{"compound": "Fe₃Pt₄Ag", "space_group": "P4/mmm", "method": "DFT-r2SCAN", "density [g/cm³]": 15.13, "energy above competing phases [meV/atom]": 14, "cohesive energy [eV/atom]": 5.22, "states at Fermi level [per eV per atom]": 0.61}
{"compound": "Zr8C4O3", "space_group": "C2/m", "method": "DFT-r2SCAN", "density [g/cm³]": 6.80, "energy above competing phases [meV/atom]": 50, "cohesive energy [eV/atom]": 7.35, "states at Fermi level [per eV per atom]": 0.34}
{"compound": "Tb₄PdGa₁₂", "space_group": "Im3̄m", "method": "DFT-r2SCAN", "density [g/cm³]": 8.33, "energy above competing phases [meV/atom]": -8, "states at Fermi level [per eV per atom]": 0.19}
{"compound": "Dy₂Se₂S", "space_group": "Pnma", "method": "r²SCAN+rVV10", "density [g/cm³]": 7.30, "energy above competing phases [meV/atom]": 29}
{"compound": "NaFe₂Mo₂O₈(OH)·H₂O", "space_group": "Cm", "method": "DFT-r2SCAN", "density [g/cm³]": 3.95, "energy above competing phases [meV/atom]": 28, "cohesive energy [eV/atom]": 4.90}
{"compound": "Ag₂CdGeTe₄", "space_group": "I4̄2m", "method": "DFT-r2SCAN", "density [g/cm³]": 5.86, "energy above competing phases [meV/atom]": 1, "cohesive energy [eV/atom]": 2.68}
{"compound": "Tm₄BS₃", "space_group": "R3̄m", "method": "DFT-PBEsol", "density [g/cm³]": 8.57, "energy above competing phases [meV/atom]": 121, "states at Fermi level [per eV per atom]": 0.54}
{"compound": "orthorhombic CrVO4", "space_group": "Cmcm", "method": "DFT-r2SCAN", "density [g/cm³]": 4.03, "energy above competing phases [meV/atom]": -4, "cohesive energy [eV/atom]": 5.74}
{"compound": "Y₁₁Pd₄Al₉", "space_group": "Cmmm", "method": "DFT-r2SCAN", "density [g/cm³]": 5.04, "energy above competing phases [meV/atom]": 13, "cohesive energy [eV/atom]": 4.57, "states at Fermi level [per eV per atom]": 0.46}
{"compound": "Ra2IrO5", "space_group": "Pnma", "method": "DFT-r2SCAN", "density [g/cm³]": 9.39, "energy above competing phases [meV/atom]": -18, "cohesive energy [eV/atom]": 5.01}
{"compound": "selenium hexafluoride (SeF₆)", "space_group": "R3̄", "method": "r²SCAN+rVV10", "density [g/cm³]": 3.57, "energy above competing phases [meV/atom]": -464, "cohesive energy [eV/atom]": 2.95}
{"compound": "CrSi2-type niobium digermanide", "method": "DFT-r2SCAN", "density [g/cm³]": 8.15, "energy above competing phases [meV/atom]": -33, "cohesive energy [eV/atom]": 5.06, "states at Fermi level [per eV per atom]": 0.47, "observed": "density 8.295 g/cm³ (CrSi2 type, X-ray density)"}
{"compound": "monticellite (CaMgSiO4)", "space_group": "Pnma", "method": "DFT-r2SCAN", "density [g/cm³]": 3.06, "energy above competing phases [meV/atom]": -14, "cohesive energy [eV/atom]": 6.05, "observed": "density 3.046 g/cm³ (monticellite, 298 K)"}
{"compound": "Sn₄SbTe₇", "space_group": "P3̄m1", "method": "r²SCAN+rVV10", "density [g/cm³]": 6.43, "energy above competing phases [meV/atom]": 5, "cohesive energy [eV/atom]": 3.07, "states at Fermi level [per eV per atom]": 0.45}
{"compound": "NdAgOS", "space_group": "P4/nmm", "method": "DFT-HSE06", "density [g/cm³]": 6.82, "energy above competing phases [meV/atom]": 34}
{"compound": "Ag2Ga2Se3S", "space_group": "C2", "method": "DFT-r2SCAN", "density [g/cm³]": 5.42, "energy above competing phases [meV/atom]": 2, "cohesive energy [eV/atom]": 3.31}
{"compound": "CoAuO₂", "space_group": "P6₃/mmc", "method": "DFT-r2SCAN", "density [g/cm³]": 10.92, "energy above competing phases [meV/atom]": -69, "cohesive energy [eV/atom]": 4.38}
{"compound": "Cu2As2O7", "space_group": "C2/m", "method": "r²SCAN+U", "density [g/cm³]": 4.79, "energy above competing phases [meV/atom]": 15, "observed": "Cu2As2O7 (monoclinic): density 4.67 g/cm³"}
{"compound": "Pt₂InSe₃", "space_group": "P3̄m1", "method": "r²SCAN+rVV10", "density [g/cm³]": 9.73, "energy above competing phases [meV/atom]": 8, "cohesive energy [eV/atom]": 4.34, "states at Fermi level [per eV per atom]": 0.26}
{"compound": "thulium vanadate (TmVO₄)", "space_group": "I4₁/amd", "method": "DFT-PBEsol", "density [g/cm³]": 6.20}
{"compound": "Pd₃Ag₅", "space_group": "Cmmm", "method": "rev-vdW-DF2", "density [g/cm³]": 10.93, "energy above competing phases [meV/atom]": 7, "states at Fermi level [per eV per atom]": 0.34}
{"compound": "SbTe", "space_group": "P3̄m1", "method": "r²SCAN+rVV10", "density [g/cm³]": 6.39, "energy above competing phases [meV/atom]": 2, "cohesive energy [eV/atom]": 2.76, "states at Fermi level [per eV per atom]": 0.02}
{"compound": "K₃In₄Bi₄", "space_group": "C2/m", "method": "r²SCAN+rVV10", "density [g/cm³]": 6.17, "energy above competing phases [meV/atom]": 31, "cohesive energy [eV/atom]": 2.46, "states at Fermi level [per eV per atom]": 0.28}
{"compound": "AgCuHgGeTe₄", "space_group": "I4̄", "method": "r²SCAN+rVV10", "density [g/cm³]": 6.64, "energy above competing phases [meV/atom]": 8, "cohesive energy [eV/atom]": 2.87}